First-principles data

GGA-PBEsol run on In3N2Sb (P31m), uniaxial strain ε = +1% along [0001] finished: volume per atom = 20.7 Å³ per atom
r²SCAN run on CoCu (Pmma), at 20 GPa finished: isotropic Poisson ratio (VRH) = 0.399, longitudinal acoustic velocity (polycrystalline average) = 5.947 km s⁻¹, polycrystalline transverse sound velocity = 2.441 km s⁻¹, Debye characteristic temperature from elastic data = 378.4 K